Relaxed structures from a DFT study of these cases:
- (ethylcyclopentadienyl)(pyrrolyl)ruthenium adsorbed on a full inhibitor layer of aniline (bound by aniline → C6H6N* + ½ H2; 5.4 per nm²) on bare Cu(111)
- the reaction [C6H6N]* + Ru(EtCp)(NC4H4) → EtCp* + [C6H6N]Ru(NC4H4) (Ru(EtCp)(NC4H4) = (ethylcyclopentadienyl)(pyrrolyl)ruthenium) at a full inhibitor layer of aniline (bound by aniline → C6H6N* + ½ H2; 5.4 per nm²) on bare Cu(111)
- (ethylcyclopentadienyl)(pyrrolyl)ruthenium adsorbed on a full inhibitor layer of aniline (bound by aniline → C6H6N* + ½ H2; 5.4 per nm²), less one molecule per cell, on bare Cu(111)
- the reaction Ru(EtCp)(NC4H4) → C11H12NRu* + H* (by C-H scission; Ru(EtCp)(NC4H4) = (ethylcyclopentadienyl)(pyrrolyl)ruthenium) at a full inhibitor layer of aniline (bound by aniline → C6H6N* + ½ H2; 5.4 per nm²), less one molecule per cell, on bare Cu(111)
- the reaction Ru(EtCp)(NC4H4) → Ru(EtCp)* + NC4H4* (Ru(EtCp)(NC4H4) = (ethylcyclopentadienyl)(pyrrolyl)ruthenium) at a full inhibitor layer of aniline (bound by aniline → C6H6N* + ½ H2; 5.4 per nm²), less one molecule per cell, on bare Cu(111)
- the reaction [C6H5N]H* + Ru(EtCp)(NC4H4) → [C6H5N]Ru(NC4H4)* + EtCpH (Ru(EtCp)(NC4H4) = (ethylcyclopentadienyl)(pyrrolyl)ruthenium) at a full inhibitor layer of aniline (bound by aniline → C6H6N* + ½ H2; 5.4 per nm²), less one molecule per cell, on bare Cu(111)

They can include metastable forms and reference structures, such as a clean host or a free molecule. Learned potentials proposed many of the starting structures, and made any amorphous part.

A slab (C59Cu108H61N9Ru), relaxed in r2SCAN+rVV10 with the first 54 atoms held:
238
Lattice="13.0813 0 0 -6.5407 11.3288 0 0 0 32.5" pbc="T T F"
Cu 2.907 0 6
Cu 7.267 0 6
Cu 11.628 0 6
Cu 0.727 1.259 6
Cu 5.087 1.259 6
Cu 9.448 1.259 6
Cu -1.454 2.518 6
Cu 2.907 2.518 6
Cu 7.267 2.518 6
Cu 0.727 3.776 6
Cu 5.087 3.776 6
Cu 9.448 3.776 6
Cu -1.454 5.035 6
Cu 2.907 5.035 6
Cu 7.267 5.035 6
Cu -3.634 6.294 6
Cu 0.727 6.294 6
Cu 5.087 6.294 6
Cu -1.454 7.553 6
Cu 2.907 7.553 6
Cu 7.267 7.553 6
Cu -3.634 8.811 6
Cu 0.727 8.811 6
Cu 5.087 8.811 6
Cu -5.814 10.07 6
Cu -1.453 10.07 6
Cu 2.907 10.07 6
Cu 1.454 0 8.056
Cu 5.814 0 8.056
Cu 10.174 0 8.056
Cu -0.727 1.259 8.056
Cu 3.634 1.259 8.056
Cu 7.994 1.259 8.056
Cu 1.454 2.518 8.056
Cu 5.814 2.518 8.056
Cu 10.174 2.518 8.056
Cu -0.727 3.776 8.056
Cu 3.634 3.776 8.056
Cu 7.994 3.776 8.056
Cu -2.907 5.035 8.056
Cu 1.454 5.035 8.056
Cu 5.814 5.035 8.056
Cu -0.727 6.294 8.056
Cu 3.634 6.294 8.056
Cu 7.994 6.294 8.056
Cu -2.907 7.553 8.056
Cu 1.454 7.553 8.056
Cu 5.814 7.553 8.056
Cu -5.087 8.811 8.056
Cu -0.727 8.811 8.056
Cu 3.634 8.811 8.056
Cu -2.907 10.07 8.056
Cu 1.454 10.07 8.056
Cu 5.814 10.07 8.056
Cu 8.69 0.052 10.111
Cu 6.531 1.212 10.089
Cu 10.879 1.245 10.086
Cu 2.179 1.274 10.15
Cu -0.011 2.466 10.137
Cu 4.347 2.5 10.085
Cu 8.727 2.537 10.106
Cu 6.499 3.744 10.089
Cu 10.885 3.747 10.087
Cu 2.19 3.778 10.109
Cu 0.012 5.043 10.081
Cu 4.325 5.001 10.133
Cu 8.736 4.994 10.108
Cu -2.233 6.259 10.1
Cu 2.186 6.32 10.121
Cu 6.555 6.273 10.078
Cu 0.022 7.549 10.132
Cu 4.363 7.537 10.075
Cu -2.19 8.783 10.069
Cu 2.167 8.811 10.078
Cu -4.347 10.046 10.116
Cu 4.38 10.038 10.062
Cu -0.034 10.051 10.135
Cu -6.513 11.316 10.094
Cu -2.227 11.3 10.128
Cu 8.724 7.533 10.154
Cu 6.537 8.743 10.159
Cu 7.239 2.449 12.043
Cu 7.235 4.933 12.021
Cu -1.437 5.002 12.039
Cu 5.114 6.251 12.049
Cu -1.454 7.471 12.039
Cu 2.915 10.183 11.975
Cu 5.116 11.301 12.039
Cu 5.082 1.198 12.061
Cu -1.414 2.506 12.127
Cu 0.715 3.744 12.055
Cu 3.018 7.676 12.12
Cu -1.561 10.008 12.149
Cu 7.271 9.989 12.073
Cu 2.829 0.05 12.212
Cu 9.447 1.299 12.208
Cu 2.96 2.598 12.173
Cu 2.845 5.168 12.18
Cu 9.433 6.148 12.218
Cu 0.698 6.295 12.23
Cu -3.62 8.753 12.182
Cu 0.777 8.806 12.182
Cu 5.153 8.804 12.232
Cu 0.706 1.214 12.296
Cu 5.115 3.733 12.255
Cu 7.287 7.419 12.264
Cu 0.691 11.315 12.261
N 10.261 2.555 13.532
H 9.827 3.475 13.466
N 3.953 3.277 13.849
N 1.882 6.034 13.825
N 3.879 8.619 13.781
N 0.523 10.065 13.802
N 1.813 0.689 13.921
N 8.42 6.573 13.932
N -2.639 9.284 13.87
H 7.406 4.051 13.955
H 3.396 9.498 13.974
H -0.385 9.623 13.964
H 3.504 4.153 14.111
H -1.486 6.807 14.059
H 2.297 6.933 14.061
H 7.077 9.619 14.119
H 5.126 0.835 14.218
H 2.283 1.541 14.22
H 0.815 3.589 14.158
H -3.081 10.145 14.186
H 5.05 6.243 14.304
H -4.253 7.442 14.27
H 11.242 0.271 14.55
H 8.338 0.926 14.671
C 10.743 2.346 14.807
C 7.573 4.507 14.939
C 1.571 5.418 15.033
C 8.116 5.806 15.03
C -1.7 7.302 15.011
C 4.246 8.114 15.03
C -2.297 8.571 15.029
C 4.891 1.388 15.13
C 4.296 2.654 15.053
C 1.039 4.127 15.084
C -5.69 10.065 15.069
C 1.032 10.294 15.091
C -5.05 11.31 15.085
C 4.829 6.853 15.183
C 11.207 1.103 15.252
H -2.353 4.441 15.33
C 8.185 0.171 15.438
C 10.804 3.431 15.728
H 0.35 8.404 15.84
H 6.731 2.807 15.942
C 7.212 3.769 16.067
H -0.854 5.695 16.131
C 0.804 9.349 16.104
H 3.549 9.848 16.088
H 3.547 4.282 16.234
C -1.356 6.651 16.187
H 2.229 7.07 16.247
H 6.67 8.394 16.177
C 3.989 8.864 16.188
C 7.143 9.363 16.238
C 1.849 0.493 16.347
H 0.442 2.49 16.284
C 4.019 3.311 16.264
C 0.822 3.498 16.291
C 1.825 6.067 16.255
C 8.37 6.29 16.34
C -2.559 9.131 16.291
H -3.036 10.099 16.341
C 5.199 0.823 16.36
H 2.374 1.436 16.4
C 5.103 6.359 16.446
H -0.887 11.173 16.396
H 5.518 5.371 16.534
H 8.834 7.261 16.455
C 11.576 0.903 16.578
C 8.492 0.428 16.766
Cu 9.147 3.473 16.867
H 5.375 11.247 16.873
H 8.951 1.381 17.03
C 11.168 3.216 17.082
C 7.41 4.296 17.373
C -1.601 7.232 17.426
C 4.264 8.358 17.446
C 1.114 9.622 17.424
C 4.929 1.491 17.55
C 11.516 1.924 17.515
C 4.332 2.744 17.488
C 1.086 4.14 17.498
C 1.583 5.437 17.465
C 8.031 5.569 17.467
C -2.215 8.479 17.464
C -5.598 9.895 17.479
C -4.98 11.14 17.52
C 4.823 7.095 17.591
H -1.718 4.075 17.719
C 1.686 10.843 17.775
H 6.981 3.803 18.238
H 0.908 8.87 18.178
H -1.306 6.722 18.336
H 4.033 8.957 18.318
H 4.094 3.293 18.395
H 0.919 3.624 18.438
H 1.804 5.969 18.386
H 8.211 6.006 18.443
H -2.432 8.961 18.412
H 7.268 9.344 18.388
H 1.845 0.254 18.469
H 5.172 1.027 18.499
H 11.809 1.752 18.544
H 5.036 6.686 18.572
H 1.937 11.076 18.804
H 4.727 10.905 19.148
H 9.18 2.52 19.177
H -3.047 5.447 19.878
C 9.045 2.417 20.246
H -1.455 3.544 20.152
C 4.611 10.822 20.218
H 7.241 1.101 20.405
H 2.891 9.413 20.523
H -1.578 6.005 20.683
C -2.449 5.356 20.788
C 8.023 1.661 20.895
C 3.664 10.039 20.939
C -2.025 3.903 21.014
N 12.013 0.156 21.073
C 9.885 3.006 21.247
Ru 9.969 0.847 21.415
H -3.049 5.723 21.622
H -1.353 3.838 21.874
C 8.222 1.778 22.306
C 3.961 10.241 22.317
C 5.071 11.134 22.349
C 9.36 2.614 22.521
H 7.613 1.32 23.07
H 12.146 0.171 23.212
H 3.46 9.8 23.163
H 9.769 2.895 23.48

A slab (C49Cu108H51N7), relaxed in r2SCAN+rVV10 with the first 54 atoms held:
215
Lattice="13.0813 0 0 -6.5407 11.3288 0 0 0 32.5" pbc="T T F"
Cu 2.907 0 6
Cu 7.267 0 6
Cu 11.628 0 6
Cu 0.727 1.259 6
Cu 5.087 1.259 6
Cu 9.448 1.259 6
Cu -1.454 2.518 6
Cu 2.907 2.518 6
Cu 7.267 2.518 6
Cu 0.727 3.776 6
Cu 5.087 3.776 6
Cu 9.448 3.776 6
Cu -1.454 5.035 6
Cu 2.907 5.035 6
Cu 7.267 5.035 6
Cu -3.634 6.294 6
Cu 0.727 6.294 6
Cu 5.087 6.294 6
Cu -1.454 7.553 6
Cu 2.907 7.553 6
Cu 7.267 7.553 6
Cu -3.634 8.811 6
Cu 0.727 8.811 6
Cu 5.087 8.811 6
Cu -5.814 10.07 6
Cu -1.453 10.07 6
Cu 2.907 10.07 6
Cu 1.454 0 8.056
Cu 5.814 0 8.056
Cu 10.174 0 8.056
Cu -0.727 1.259 8.056
Cu 3.634 1.259 8.056
Cu 7.994 1.259 8.056
Cu 1.454 2.518 8.056
Cu 5.814 2.518 8.056
Cu 10.174 2.518 8.056
Cu -0.727 3.776 8.056
Cu 3.634 3.776 8.056
Cu 7.994 3.776 8.056
Cu -2.907 5.035 8.056
Cu 1.454 5.035 8.056
Cu 5.814 5.035 8.056
Cu -0.727 6.294 8.056
Cu 3.634 6.294 8.056
Cu 7.994 6.294 8.056
Cu -2.907 7.553 8.056
Cu 1.454 7.553 8.056
Cu 5.814 7.553 8.056
Cu -5.087 8.811 8.056
Cu -0.727 8.811 8.056
Cu 3.634 8.811 8.056
Cu -2.907 10.07 8.056
Cu 1.454 10.07 8.056
Cu 5.814 10.07 8.056
Cu 8.681 0.012 10.067
Cu 6.519 1.225 10.083
Cu 10.896 1.258 10.092
Cu 4.351 2.494 10.096
Cu 8.715 2.534 10.09
Cu 2.185 3.772 10.105
Cu 6.487 3.756 10.106
Cu 10.901 3.755 10.094
Cu 0.014 5.033 10.075
Cu 4.322 5.005 10.144
Cu 8.752 5.006 10.149
Cu -2.217 6.294 10.102
Cu 2.184 6.315 10.119
Cu 6.558 6.281 10.098
Cu 0.005 7.533 10.108
Cu 4.361 7.539 10.084
Cu 8.713 7.529 10.106
Cu -2.158 8.813 10.071
Cu 2.158 8.797 10.084
Cu 4.379 10.034 10.072
Cu -4.354 10.08 10.083
Cu -0.025 10.06 10.075
Cu -6.523 11.319 10.1
Cu 2.189 1.27 10.16
Cu -0.01 2.464 10.154
Cu 6.535 8.749 10.169
Cu -2.211 11.286 10.168
Cu -1.431 5.073 12.031
Cu -3.576 8.847 12.001
Cu 2.886 10.158 11.985
Cu 5.088 1.236 12.072
Cu 9.406 1.226 12.081
Cu 7.254 2.461 12.081
Cu 0.711 3.752 12.064
Cu 7.259 4.939 12.065
Cu 5.115 6.254 12.061
Cu -1.477 7.54 12.075
Cu 2.979 7.672 12.13
Cu 0.705 8.819 12.117
Cu 7.275 10.008 12.08
Cu 5.094 11.324 12.058
Cu -1.437 2.526 12.202
Cu 2.955 2.587 12.172
Cu 9.44 3.695 12.248
Cu 2.818 5.156 12.174
Cu 0.679 6.333 12.221
Cu 5.156 8.801 12.249
Cu -3.658 11.32 12.24
Cu 0.679 11.325 12.204
Cu 0.732 1.215 12.287
Cu 5.1 3.752 12.284
Cu -3.606 6.276 12.262
Cu 7.305 7.446 12.301
H -1.256 9.923 13.086
N -0.274 10.029 13.348
N 10.732 3.29 13.8
N 1.813 5.929 13.811
N 3.881 8.525 13.774
N 1.942 0.657 13.889
N 3.873 3.348 13.858
N 8.484 6.881 13.911
H 7.294 4.432 14.019
H 3.424 9.418 13.967
H 3.409 4.23 14.078
H -2.178 4.261 14.068
H 2.278 6.797 14.068
H 7.553 9.469 14.076
H 11.4 0.704 14.168
H 2.351 1.54 14.183
H 0.676 3.49 14.229
H -4.175 7.745 14.242
H 5.014 0.925 14.319
H 5.16 6.181 14.366
C -0.108 9.777 14.718
H -1.815 8.472 14.851
H 1.608 11.054 14.919
C 10.69 2.563 15
C 7.65 4.824 14.978
C 1.299 5.411 15.011
C 8.275 6.076 15.041
C 4.19 7.995 15.036
C -5.471 10.008 15.027
C -4.971 11.308 15.045
C 11.066 1.217 15.072
C 4.163 2.759 15.088
C 0.746 4.132 15.113
C 4.758 1.499 15.211
C 4.837 6.775 15.225
C -1.009 8.946 15.408
C 0.939 10.366 15.433
H 6.956 3.085 16.008
H 3.323 9.667 16.028
C 7.438 4.051 16.109
H 1.784 7.193 16.115
H 6.751 8.375 16.114
C 10.386 3.219 16.198
H 10.15 4.275 16.167
H 3.321 4.402 16.203
C 1.38 6.189 16.176
C 3.821 8.724 16.174
C 7.147 9.38 16.18
C 1.635 0.64 16.304
C 11.154 0.568 16.292
H 1.87 1.7 16.313
C 3.819 3.444 16.275
C 0.316 3.643 16.339
C 8.705 6.509 16.308
H 5.001 10.89 16.322
H -0.104 2.649 16.394
H -3.877 7.47 16.398
H 5.562 0.028 16.539
C 5.045 0.971 16.465
C 5.095 6.32 16.51
H 5.606 5.381 16.638
C -0.862 8.716 16.765
C 1.071 10.139 16.798
H -1.559 8.061 17.276
H 1.864 10.643 17.341
C 10.433 2.555 17.413
C 7.823 4.521 17.361
C 0.964 5.69 17.399
C 8.468 5.749 17.446
C 7.158 10.038 17.397
C 1.115 0.021 17.463
C 10.825 1.223 17.474
C 4.141 2.944 17.518
C 0.431 4.409 17.493
C 4.074 8.265 17.453
C 0.183 9.31 17.472
C 4.771 1.695 17.638
C 4.716 7.046 17.633
Cu 3.19 0.141 17.723
H 7.644 3.924 18.247
H 10.197 3.1 18.32
H 1.053 6.315 18.281
H 3.769 8.863 18.306
H 6.761 9.563 18.282
H 0.963 0.605 18.368
H 10.916 0.712 18.426
H 3.906 3.526 18.402
H 0.096 4.012 18.443
H 8.803 6.121 18.406
H 0.295 9.133 18.534
H 5.188 1.375 18.584
H 4.929 6.666 18.624
H -3.419 8.421 19.235
H -1.64 10.422 19.184
H 7.266 7.48 19.385
C -2.695 10.528 19.419
C -3.567 9.414 19.638
C 3.287 0.303 20.175
H 3.743 1.274 20.315
C 7.298 7.562 20.473
C -4.626 9.823 20.451
H 6.351 9.488 20.564
H 8.205 7.06 20.82
C -4.425 11.193 20.774
H 6.441 7.019 20.874
C 7.281 9.017 20.912
H 1.451 0.464 21.383
H 7.226 9.07 22.006

A molecule (C10H10N2Ru), relaxed in r2SCAN+rVV10:
23
C10H10N2Ru
N -0.054 0.838 -1.038
C 0.885 -0.183 -1.048
C 0.945 -1.096 0.012
C 1.883 -2.114 0.008
C 2.781 -2.251 -1.048
C 2.726 -1.349 -2.104
C 1.79 -0.327 -2.109
H 0.027 1.402 -1.889
H 0.243 -0.985 0.829
H 1.915 -2.811 0.837
H 3.512 -3.049 -1.046
H 3.418 -1.442 -2.933
H 1.754 0.375 -2.936
Ru -1.441 1.526 0.075
N -3.028 2.451 1.248
C -3.337 1.146 0.936
C -2.341 0.24 1.444
C -1.369 1.066 2.104
C -1.842 2.417 1.947
H -4.241 0.907 0.397
H -2.348 -0.836 1.362
H -0.481 0.751 2.63
H -1.398 3.325 2.324

A slab (C53Cu108H55N8Ru), relaxed in r2SCAN+rVV10 with the first 54 atoms held:
225
Lattice="13.0813 0 0 -6.5407 11.3288 0 0 0 30" pbc="T T F"
Cu 2.907 0 6
Cu 7.267 0 6
Cu 11.628 0 6
Cu 0.727 1.259 6
Cu 5.087 1.259 6
Cu 9.448 1.259 6
Cu -1.454 2.518 6
Cu 2.907 2.518 6
Cu 7.267 2.518 6
Cu 0.727 3.776 6
Cu 5.087 3.776 6
Cu 9.448 3.776 6
Cu -1.454 5.035 6
Cu 2.907 5.035 6
Cu 7.267 5.035 6
Cu -3.634 6.294 6
Cu 0.727 6.294 6
Cu 5.087 6.294 6
Cu -1.454 7.553 6
Cu 2.907 7.553 6
Cu 7.267 7.553 6
Cu -3.634 8.811 6
Cu 0.727 8.811 6
Cu 5.087 8.811 6
Cu -5.814 10.07 6
Cu -1.453 10.07 6
Cu 2.907 10.07 6
Cu 1.454 0 8.056
Cu 5.814 0 8.056
Cu 10.174 0 8.056
Cu -0.727 1.259 8.056
Cu 3.634 1.259 8.056
Cu 7.994 1.259 8.056
Cu 1.454 2.518 8.056
Cu 5.814 2.518 8.056
Cu 10.174 2.518 8.056
Cu -0.727 3.776 8.056
Cu 3.634 3.776 8.056
Cu 7.994 3.776 8.056
Cu -2.907 5.035 8.056
Cu 1.454 5.035 8.056
Cu 5.814 5.035 8.056
Cu -0.727 6.294 8.056
Cu 3.634 6.294 8.056
Cu 7.994 6.294 8.056
Cu -2.907 7.553 8.056
Cu 1.454 7.553 8.056
Cu 5.814 7.553 8.056
Cu -5.087 8.811 8.056
Cu -0.727 8.811 8.056
Cu 3.634 8.811 8.056
Cu -2.907 10.07 8.056
Cu 1.454 10.07 8.056
Cu 5.814 10.07 8.056
Cu 6.538 1.206 10.102
Cu 10.892 1.225 10.066
Cu 2.173 1.275 10.12
Cu -0.004 2.479 10.1
Cu 4.353 2.496 10.085
Cu 8.711 2.513 10.061
Cu 2.174 3.772 10.104
Cu 6.492 3.754 10.098
Cu 10.904 3.76 10.065
Cu 4.317 5.001 10.13
Cu 8.731 5.038 10.09
Cu 0.011 5.056 10.083
Cu -2.211 6.294 10.104
Cu 2.186 6.309 10.133
Cu 6.552 6.281 10.09
Cu 4.354 7.535 10.092
Cu -2.182 8.799 10.081
Cu 2.171 8.792 10.111
Cu 4.386 10.022 10.089
Cu -4.363 10.056 10.114
Cu -6.523 11.314 10.099
Cu -2.225 11.305 10.129
Cu 2.15 11.319 10.071
Cu -4.359 7.562 10.156
Cu 0.031 7.556 10.164
Cu 6.524 8.74 10.174
Cu -0.026 10.048 10.155
Cu 5.108 6.226 12.048
Cu 2.943 10.132 12.007
Cu 5.102 1.212 12.072
Cu 9.451 1.271 12.078
Cu 7.285 2.474 12.062
Cu 11.593 2.482 12.09
Cu 2.953 2.573 12.149
Cu 0.674 3.731 12.052
Cu 9.464 3.736 12.087
Cu 7.264 4.941 12.053
Cu -1.478 5.009 12.052
Cu -1.426 7.515 12.08
Cu 7.225 9.994 12.084
Cu 5.084 11.314 12.084
Cu 2.788 0.086 12.172
Cu 0.662 1.264 12.245
Cu 5.11 3.742 12.234
Cu 2.796 5.091 12.181
Cu -3.6 6.264 12.231
Cu 2.982 7.594 12.177
Cu -3.591 8.826 12.172
Cu -1.499 10.051 12.17
Cu 7.269 0.002 12.256
Cu 0.703 6.323 12.251
Cu 7.298 7.416 12.288
Cu 0.792 8.837 12.266
Cu 5.127 8.756 12.297
N 3.983 3.265 13.804
H -0.582 4.221 13.823
N -2.624 9.627 13.794
N 1.778 0.755 13.851
H 8.349 4.12 13.921
N 1.641 5.743 13.902
N 8.517 6.825 13.893
N 3.967 8.189 13.856
N 0.768 10.17 13.877
H -5.463 9.49 13.998
H -3.087 10.508 14.018
H 9.629 0.235 14.05
H 3.371 4.024 14.108
H 5.391 5.853 14.052
H 2.195 1.611 14.208
H 6.331 1.965 14.221
H -4.279 7.741 14.232
H 3.507 9.038 14.184
H -0.159 9.907 14.207
H 2.276 6.441 14.281
H -1.472 7.21 14.289
C -0.138 4.325 14.82
C 1.162 0.104 14.932
C 8.466 4.584 14.907
C -5.725 10.081 14.883
C 4.427 2.631 14.982
C 1.008 5.115 14.981
C 8.523 5.978 15.011
C 5.035 6.275 14.998
C 4.309 7.47 15.014
C -2.264 9.081 15.036
C 1.533 10.421 15.025
C 2.711 11.181 15.003
C 5.664 1.99 15.084
C -1.668 7.823 15.173
H -1.685 3.148 15.701
H 8.554 2.686 15.879
C -0.783 3.72 15.885
H 6.56 8.375 15.895
C 8.567 3.76 16.016
C 6.793 9.429 15.969
C 0.904 0.79 16.128
H 10.845 0.759 16.105
C 3.642 2.716 16.139
H 2.699 3.243 16.086
H 5.954 4.703 16.123
H -2.964 10.812 16.116
C 9.929 0.181 16.17
H 1.132 1.844 16.191
C 5.375 5.617 16.172
C -2.521 9.825 16.203
C 6.102 1.488 16.3
C 1.488 5.271 16.295
C 8.649 6.515 16.303
C 3.932 7.976 16.268
H 3.385 8.904 16.314
H 0.185 9.371 16.33
C 1.083 9.971 16.28
H 7.084 1.048 16.366
C -1.36 7.319 16.428
H -4.367 7.591 16.426
H 2.376 5.871 16.467
H -0.93 6.331 16.51
C 0.353 0.138 17.22
C -0.289 3.876 17.175
C 6.562 10.117 17.154
C 4.073 2.197 17.349
C 8.694 4.307 17.288
C 5.314 1.58 17.442
C 0.851 4.654 17.365
C 8.725 5.693 17.415
C 5.002 6.14 17.407
C 4.281 7.328 17.442
C 1.736 10.332 17.449
C 2.893 11.109 17.407
C -2.199 9.32 17.452
C -1.616 8.063 17.575
H -0.792 3.406 18.01
H 6.126 9.606 18.003
H 0.171 0.701 18.13
H 3.434 2.29 18.222
H 8.768 3.665 18.159
H 9.95 0.055 18.319
H 5.289 5.628 18.319
H -2.392 9.922 18.333
H 5.675 1.182 18.383
H 1.242 4.795 18.367
H 8.824 6.151 18.392
H 3.982 7.766 18.389
H 1.33 10.002 18.399
H 1.067 7.407 18.463
H -1.348 7.676 18.551
H -1.886 5.294 19.114
C 1.242 7.442 19.528
H 2.765 5.846 19.935
H -3.115 7.593 19.984
C -1.606 5.268 20.158
H -0.13 3.581 20.262
C 2.132 6.64 20.3
N 0.613 8.391 20.317
H 8.298 5.807 20.651
C -0.679 4.365 20.762
Ru 0.061 6.387 21
C -3.15 7.202 21.004
H 7.772 7.419 21.149
C -2.1 6.152 21.173
C 8.533 6.652 21.302
C 2.034 7.12 21.636
C 1.091 8.187 21.599
H -2.933 8.042 21.669
C -0.596 4.681 22.154
H 8.465 6.301 22.334
C -1.477 5.777 22.406
H 0.772 8.823 22.41
H 2.568 6.758 22.5
H 0.019 4.176 22.882
H -1.644 6.253 23.361

A slab (C53Cu108H55N8Ru), relaxed in r2SCAN+rVV10 with the first 54 atoms held:
225
Lattice="13.0813 0 0 -6.5407 11.3288 0 0 0 30" pbc="T T F"
Cu 2.907 0 6
Cu 7.267 0 6
Cu 11.628 0 6
Cu 0.727 1.259 6
Cu 5.087 1.259 6
Cu 9.448 1.259 6
Cu -1.454 2.518 6
Cu 2.907 2.518 6
Cu 7.267 2.518 6
Cu 0.727 3.776 6
Cu 5.087 3.776 6
Cu 9.448 3.776 6
Cu -1.454 5.035 6
Cu 2.907 5.035 6
Cu 7.267 5.035 6
Cu -3.634 6.294 6
Cu 0.727 6.294 6
Cu 5.087 6.294 6
Cu -1.454 7.553 6
Cu 2.907 7.553 6
Cu 7.267 7.553 6
Cu -3.634 8.811 6
Cu 0.727 8.811 6
Cu 5.087 8.811 6
Cu -5.814 10.07 6
Cu -1.453 10.07 6
Cu 2.907 10.07 6
Cu 1.454 0 8.056
Cu 5.814 0 8.056
Cu 10.174 0 8.056
Cu -0.727 1.259 8.056
Cu 3.634 1.259 8.056
Cu 7.994 1.259 8.056
Cu 1.454 2.518 8.056
Cu 5.814 2.518 8.056
Cu 10.174 2.518 8.056
Cu -0.727 3.776 8.056
Cu 3.634 3.776 8.056
Cu 7.994 3.776 8.056
Cu -2.907 5.035 8.056
Cu 1.454 5.035 8.056
Cu 5.814 5.035 8.056
Cu -0.727 6.294 8.056
Cu 3.634 6.294 8.056
Cu 7.994 6.294 8.056
Cu -2.907 7.553 8.056
Cu 1.454 7.553 8.056
Cu 5.814 7.553 8.056
Cu -5.087 8.811 8.056
Cu -0.727 8.811 8.056
Cu 3.634 8.811 8.056
Cu -2.907 10.07 8.056
Cu 1.454 10.07 8.056
Cu 5.814 10.07 8.056
Cu 6.537 1.206 10.102
Cu 10.893 1.225 10.067
Cu 2.173 1.276 10.119
Cu -0.004 2.481 10.101
Cu 4.353 2.497 10.085
Cu 8.711 2.513 10.061
Cu 2.174 3.773 10.103
Cu 6.492 3.754 10.098
Cu 10.904 3.76 10.065
Cu 4.317 5.002 10.13
Cu 8.731 5.039 10.09
Cu 0.011 5.057 10.084
Cu -2.211 6.295 10.105
Cu 2.186 6.31 10.134
Cu 6.552 6.281 10.091
Cu 4.354 7.536 10.093
Cu -2.182 8.8 10.08
Cu 2.171 8.793 10.11
Cu 4.386 10.023 10.089
Cu -4.364 10.056 10.114
Cu -6.523 11.315 10.099
Cu -2.225 11.305 10.128
Cu 2.15 11.319 10.071
Cu -4.359 7.562 10.155
Cu 0.031 7.556 10.164
Cu 6.524 8.741 10.175
Cu -0.026 10.048 10.154
Cu 5.108 6.228 12.048
Cu 2.942 10.133 12.007
Cu 5.101 1.213 12.072
Cu 9.451 1.272 12.078
Cu 7.284 2.475 12.062
Cu 11.594 2.484 12.092
Cu 2.953 2.574 12.148
Cu 0.674 3.734 12.054
Cu 9.463 3.736 12.086
Cu 7.265 4.942 12.053
Cu -1.477 5.008 12.053
Cu -1.426 7.516 12.08
Cu 7.224 9.994 12.086
Cu 5.084 11.315 12.085
Cu 2.788 0.087 12.171
Cu 0.662 1.267 12.244
Cu 5.111 3.744 12.234
Cu 2.796 5.092 12.179
Cu -3.6 6.264 12.231
Cu 2.981 7.594 12.178
Cu -3.591 8.826 12.17
Cu -1.499 10.052 12.169
Cu 7.268 0.004 12.254
Cu 0.701 6.322 12.252
Cu 7.298 7.418 12.29
Cu 0.792 8.838 12.265
Cu 5.126 8.758 12.299
N 1.778 0.757 13.848
N 3.984 3.266 13.802
N -2.624 9.627 13.791
H 8.344 4.124 13.924
H -0.614 4.253 13.853
N 1.633 5.742 13.905
N 8.519 6.828 13.892
N 3.963 8.194 13.857
N 0.768 10.174 13.875
H 9.621 0.252 14.046
H -5.441 9.489 14.004
H -3.09 10.508 14.015
H 3.37 4.023 14.108
H 5.379 5.854 14.054
H 2.195 1.613 14.207
H 6.345 1.993 14.232
H -4.272 7.743 14.23
H 3.502 9.042 14.183
H -0.158 9.907 14.206
H 2.276 6.436 14.279
H -1.462 7.215 14.292
C -0.156 4.349 14.843
C 1.154 0.109 14.926
C 8.461 4.589 14.91
C -5.72 10.082 14.881
C 4.426 2.629 14.98
C 1.005 5.121 14.99
C 8.522 5.983 15.012
C 5.028 6.279 15
C 4.305 7.476 15.016
C -2.263 9.085 15.035
C 1.531 10.431 15.023
C 2.705 11.197 14.999
C 5.669 2.002 15.088
C -1.661 7.83 15.175
H -1.708 3.196 15.746
H 8.544 2.693 15.885
C -0.794 3.753 15.917
H 6.566 8.377 15.896
C 8.56 3.767 16.02
C 6.789 9.433 15.965
C 0.873 0.802 16.113
H 10.834 0.786 16.099
C 3.628 2.695 16.13
H 2.68 3.211 16.072
H 5.944 4.706 16.125
H -2.971 10.816 16.11
C 9.922 0.203 16.166
H 1.087 1.858 16.17
C 5.367 5.621 16.174
C -2.524 9.831 16.2
C 6.101 1.496 16.305
C 1.504 5.269 16.297
C 8.651 6.522 16.302
C 3.932 7.985 16.269
H 3.389 8.916 16.315
H 0.188 9.377 16.33
C 1.083 9.982 16.278
H 7.088 1.066 16.378
C -1.35 7.332 16.432
H -4.361 7.597 16.424
H 2.404 5.854 16.457
H -0.913 6.347 16.517
C 6.54 10.127 17.143
C 0.315 0.152 17.203
C -0.281 3.901 17.201
C 4.054 2.172 17.341
C 8.688 4.316 17.292
C 5.302 1.57 17.44
C 0.873 4.662 17.376
C 8.723 5.702 17.416
C 4.999 6.146 17.409
C 4.281 7.337 17.444
C 1.735 10.346 17.446
C 2.888 11.13 17.403
C -2.199 9.331 17.45
C -1.61 8.078 17.577
H -0.78 3.439 18.043
H 6.097 9.618 17.99
H 0.116 0.72 18.106
H 3.406 2.25 18.207
H 8.759 3.675 18.163
H 9.943 0.08 18.315
H 5.285 5.635 18.321
H -2.394 9.935 18.329
H 5.658 1.168 18.381
H 1.28 4.797 18.372
H 8.823 6.161 18.393
H 3.985 7.777 18.39
H 1.329 10.017 18.397
H 1.082 7.411 18.461
H -1.338 7.695 18.553
H -1.904 5.319 19.131
C 1.242 7.469 19.528
H -3.138 7.635 19.936
H 2.756 5.881 19.992
C -1.632 5.318 20.177
H -0.168 3.625 20.332
C 2.117 6.683 20.329
N 0.607 8.438 20.285
H 8.268 5.872 20.649
C -0.715 4.425 20.808
Ru 0.036 6.451 21.011
C -3.178 7.272 20.965
H 7.745 7.501 21.089
C -2.133 6.224 21.167
C 8.502 6.736 21.273
H -2.96 8.13 21.607
C 1.068 8.266 21.576
C 2.004 7.195 21.652
C -0.645 4.77 22.194
H 8.425 6.421 22.315
C -1.524 5.874 22.413
H 0.746 8.926 22.366
H 2.532 6.857 22.529
H -0.046 4.274 22.941
H -1.704 6.366 23.357
